Calculated properties

* bare (001) surface of monoclinic HfO2, surface Hf atom (bonded to 4 O, and to 2 O of the adsorbate; 0.8 Å below the adsorbate-free surface's top heavy atom) beside reacted H2O2 (split into HO2 (on Hf) and H (on O)), coverage 0.95 per nm²: PBEsol ΔSCF on r²SCAN+rVV10 geometries (remark: its lab check passed, but had no case like this; the surface is metastable, as it has a lower form; its calibration, in a metal, may not carry over; other products may be lower; less sure for a transition metal in a compound) core-level Hf 4f7/2 binding energy (from the vacuum level of the adsorbate-free surface, calibrated to one measured line) 21.64 eV